Computed values

| formula | space group | system | method | result |
|---|---|---|---|---|
| Fe7MnB4 | Cmm2 | under biaxial strain of +2.4% in the (001) plane | revTPSS | average volume per atom 9.1 A^3/atom |
| AlGa2In3N6 | Cm | uniaxial strain ε = +1% along [001] | DFT (PBE) | lattice parameter along the a axis 12.40 Å; b 3.362 Å; c 8.155 Å; calculated density 6.020 g cm⁻³; average nearest-neighbor distance 2.019 Å; minimum distance from N to its nearest neighbors 1.914 Å |
| ordered Y3Sc0.5In0.5N4 | P2/m | under biaxial strain of -0.5% in the (001) plane | optB88-vdW | electron band mass 0.24 m₀ |
| Al2Mn2Li2O7 | P-31c | - | PBE+U | lattice parameter along the a axis 4.984 Å; c 16.43 Å |